Computed values

Task: estimate the a fit to the RPA's screening (on r2SCAN's bands) result for HgBe4I10 [C2/m].
Answer: reciprocal screening length 1.12 Å⁻¹

Q: What does a fit to the RPA's screening (on r2SCAN's bands) give for Ga₄N₄OZn [R3m]?
A: The reciprocal screening length is 1.41 Å⁻¹.

Task: estimate the a fit to the RPA's screening (on r2SCAN's bands) result for GeMg₂N₄Sn [Pmn2₁].
Answer: reciprocal screening length 1.34 Å⁻¹

Q: What does a fit to the RPA's screening (on r2SCAN's bands) give for CaMg₂P₂ [Pnma]?
A: The reciprocal screening length is 1.18 Å⁻¹.

Task: estimate the a fit to the RPA's screening (on r2SCAN's bands) result for B₆P [R3̄m].
Answer: reciprocal screening length 1.45 Å⁻¹

Task: estimate the a fit to the RPA's screening (on r2SCAN's bands) result for Al₂LiPS₂ [I4̄m2].
Answer: reciprocal screening length 1.21 Å⁻¹

Q: What does a fit to the RPA's screening (on r2SCAN's bands) give for AlCaNO₃Si [Pnma]?
A: The reciprocal screening length is 1.50 Å⁻¹.

Task: estimate the a fit to the RPA's screening (on r2SCAN's bands) result for BiAsO3 [Pc].
Answer: reciprocal screening length 1.31 Å⁻¹

Task: estimate the a fit to the RPA's screening (on r2SCAN's bands) result for Ca₂NiO₆Pd [C2/m].
Answer: reciprocal screening length 1.43 Å⁻¹

Task: estimate the a fit to the RPA's screening (on r2SCAN's bands) result for BaO₈Te₃ [P4₂/m].
Answer: reciprocal screening length 1.39 Å⁻¹

Q: What does a fit to the RPA's screening (on r2SCAN's bands) give for BeO₄Se [I4̄]?
A: The reciprocal screening length is 1.38 Å⁻¹.

Task: estimate the a fit to the RPA's screening (on r2SCAN's bands) result for O₅Sc₂Zn₂ [R3m].
Answer: reciprocal screening length 1.42 Å⁻¹